Computed values

Compound, Symmetry, System, Method, Remark, Result
Cs₂Li₃TlO₄, Ibam, "element: Li, temperature: 600, vacancies: 2", "PET-MAD, by classical dynamics", an upper limit, log₁₀ of the lithium self-diffusion coefficient (or its upper limit) from molecular dynamics with a universal machine-learning potential at 600 K with 2% of Li sites vacant -7.91 cm²/s; log₁₀ Li-ion conductivity (or upper bound) at 600 K with 2% Li vacancies from MD with a universal interatomic potential -3.19 S/cm
Li₂TiTeO₆, Pnn2, "element: Li, temperature: 600, vacancies: 2", "PET-MAD, by classical dynamics", -, "log₁₀ of the lithium self-diffusion coefficient (or its upper limit) from molecular dynamics with a universal machine-learning potential at 600 K with 2% of Li sites vacant -6.81 cm²/s; log₁₀ Li-ion conductivity (or upper bound) at 600 K with 2% Li vacancies from MD with a universal interatomic potential -1.86 S/cm; E_a for Li diffusion (2% Li-site vacancies, uMLIP-MD) 0.19 eV"